First-principles data

the gas-phase reaction ZrCl3(NEtMe) → ZrCl2(NEtMe) + Cl / PBE0-D3(BJ) / length of the Zr-Cl bond to the dissociating ligand before dissociation: 2.357 Å / total Wiberg-Mayer bond order to the leaving ligand: 0.94 / relaxed stretching force constant of the bond being broken: 216 N/m / Bader fragment charge of the leaving ligand before dissociation: -0.65 e / non-ZPE-corrected dissociation energy to fragments in their unrelaxed geometries: 517 kJ mol⁻¹
gas-phase reaction ZrCl3I → ZrCl2I + Cl / PBE0-D3(BJ) / length of the Zr-Cl bond to the dissociating ligand before dissociation: 2.313 Å / total Wiberg-Mayer bond order to the leaving ligand: 1.07 / relaxed stretching force constant of the bond being broken: 250 N/m / Bader fragment charge of the leaving ligand before dissociation: -0.59 e / non-ZPE-corrected dissociation energy to fragments in their unrelaxed geometries: 500 kJ mol⁻¹
gas-phase reaction ZrF2Cl2 → ZrF2Cl + Cl / PBE0-D3(BJ) / length of the Zr-Cl bond to the dissociating ligand before dissociation: 2.332 Å / total Wiberg-Mayer bond order to the leaving ligand: 1.01 / relaxed stretching force constant of the bond being broken: 244 N/m / Bader fragment charge of the leaving ligand before dissociation: -0.62 e / non-ZPE-corrected dissociation energy to fragments in their unrelaxed geometries: 512 kJ mol⁻¹
gas-phase reaction ZrCl4 → ZrCl3 + Cl / PBE0-D3(BJ) / length of the Zr-Cl bond to the dissociating ligand before dissociation: 2.316 Å / total Wiberg-Mayer bond order to the leaving ligand: 1.06 / relaxed stretching force constant of the bond being broken: 249 N/m / Bader fragment charge of the leaving ligand before dissociation: -0.59 e / non-ZPE-corrected dissociation energy to fragments in their unrelaxed geometries: 502 kJ mol⁻¹